DFT results

| compound | symmetry | system | method | remark | result |
|---|---|---|---|---|---|
| Sb2AsS2 | C2/m | Nb substituting for Sb (3-fold site), 1 in 12 | r2SCAN+rVV10 | doubtful: it includes the strain energy of another functional's geometry | substitution energy 0.8 eV |
| K3CuC4N4 | R3c, no. 161 | neutral carbon monovacancy (3-fold site), 48-site supercell, all Δμ = 0 relative to the elemental phases | r²SCAN | - | formation enthalpy 3.4 eV |
| Hf3Pd2CuZn3 | P-62m, no. 189 | - | r²SCAN | - | density of states within about 0.4 eV of the Fermi energy 0.567 states/eV per atom |
| Ti2STe3 | Pm | sheet, 1 layer | HSE06+D3(BJ) | - | theoretical VBM–CBM gap 0.0 eV |